DFT results

PBEsol run on Bi₂S₂Se [Immm, #71], As_Se, 20% As doping (remark: doubtful: the cells may differ in a second way, such as a distortion that only some of them made, so their differences needn't come from the stated change) finished: calculated largest spacing between adjacent energy levels near the Fermi level = 0.573 eV, calculated energy separation between the highest filled and lowest empty states = 0.058 eV